First-principles data

[r²SCAN] rhombohedral K2MgSe2O6 (R-3m): hole effective mass in the ab plane = 5.8 m₀, effective hole mass along the crystallographic c axis = 8.5 m₀